* Au3Ba2In6 (space group P-62m): r2SCAN meta-GGA resistivity × MFP, worst axis 35.2 ×10⁻¹⁶ Ω m²
* HfPd2Sn (space group P4/mmm): r2SCAN meta-GGA volume 18.4 Å^3/atom
* C13H18BrNO2S (space group P-1): r²SCAN+rVV10 m*_DOS (electrons) 4.5 mₑ, CB effective density of states at 300 K 2.4e+20 cm^-3, energy offset of the second conduction band from the first 0.05 eV, effective mass of holes 18 mₑ, DOS effective mass m*_DOS (holes) 9.4 mₑ, effective density of states in the valence band at 300 K 7.3e+20 cm^-3
* Sb4SeSn5 (space group I4/mmm), Mössbauer signal from 119Sn nuclei: r²SCAN+rVV10 average isomer shift relative to CaSnO3 or SnO2 2.70 mm/s
* Mn2Ni3Ga (space group P-3m1): r2SCAN meta-GGA CIELAB lightness 73, colour parameter a* 0.00, CIE b* 6, C*ab 6
* K3NpS8Sm3 (space group R-3m): r²SCAN+rVV10 shortest Np–S distance 2.71 Å, shortest Sm–S distance 2.80 Å, shortest K–S distance 3.19 Å
* AgCoPd2 (space group P4/mmm): r2SCAN meta-GGA formation energy -0.01 eV per atom
* VTc (space group Pm-3m): r2SCAN meta-GGA R at λ = 450 nm 59 %, R at λ = 550 nm 60 %, R at λ = 633 nm 56 %, R at λ = 650 nm 55 %
* Au2Mg3 (space group P-3m1): r2SCAN meta-GGA interband ε2 at 0.5 eV 27, interband ε2 at 0.75 eV 19, interband ε2 at 1 eV 13, interband ε2 at 1.25 eV 25, interband ε2 at 1.5 eV 14, interband ε2 at 2 eV 23
* Cl17PW6 (space group C2): r²SCAN+U+rVV10 shear modulus μ 9.9 GPa, modulus of elasticity in tension 24.8 GPa, Poisson's ratio 0.25, crystallographic density Dx 5.10 g/cm³, bulk modulus 16.5 GPa, universal anisotropy 0.52
* Co6Ge4ScSi2 (space group P6/mmm): r2SCAN meta-GGA ⟨ε2^inter⟩ (800–2500 nm) 33
* CuSbV (space group I4/mmm): r2SCAN meta-GGA R at λ = 450 nm 49 %, R at λ = 550 nm 46 %, R at λ = 633 nm 47 %, R at λ = 650 nm 47 %